DFT results

Compound  Case  Functional  Remark  Core-level Si 2p3/2 binding energy (from the vacuum level of the adsorbate-free surface, calibrated to one measured line) [eV]  Core-level Si 2p3/2 binding-energy shift (relative to the substrate's own line) [eV]  Initial-state part of the Si 2p3/2 shift (relative to the substrate's own line) [eV]  Final-state (screening) part of the Si 2p3/2 shift (relative to the substrate's own line) [eV]
Si(100)-(2×1), with one H on each dimer atom  surface Si atom (bonded to H and 2 Si, and to O of the adsorbate; 0.1 Å above the adsorbate-free surface's top heavy atom) beside reacted MoOCl4 (split into Cl4Mo (on H) and O (on Si)), coverage 0.85 per nm²  r²SCAN ΔSCF on r²SCAN+rVV10 geometries  its lab check passed, but had no case like this; other products may be lower  105.03  1.18  0.52  0.66